formula; space group; system; theory; remark; ΔΦ relative to the clean surface [eV]
Cu; Fm-3m; solute Bi on the (111) surface, unreconstructed, with the B step (close-packed, with a triangular microfacet), on the vicinal (332) surface with terraces 11.7 Å wide, one Bi per 7.6 Å of step, with Bi in place of a top-layer Cu atom at the step's foot; GGA-PBEsol; converged only to about 0.04 eV; 0.04
aluminum; Fm-3m; N atom adsorption on the (111) surface, unreconstructed (332) vicinal face with 13.1 Å terraces, close-packed B ledges (triangular microfacets) decorated with one nitrogen atom per 8.5 Å, each in an fcc hollow and attached to 2 edge-row and 1 terrace Al; GGA-PBEsol; converged only to about 0.04 eV; 0.11
ruthenium; P63/mmc; solute element Co at the (0001)-oriented free surface, unreconstructed vicinal (01-19) surface with alternating A and B steps, mean terrace width 10.5 Å, close-packed B step (triangular microfacet), Co adatom at a terrace hcp site, one Co per 8.1 Å of step length; GGA-PBEsol; converged only to about 0.04 eV; -0.14